Calculated properties

Compound; Symmetry; Case; Functional; Distance from the As atom to its nearest neighbour, Dy (charge -1) [Å]; Displacement of the As atom from the lattice site (charge -1) [Å]
Dy2O3; Ia-3; As on O's site; hybrid DFT (HSE06); 2.55; 0.72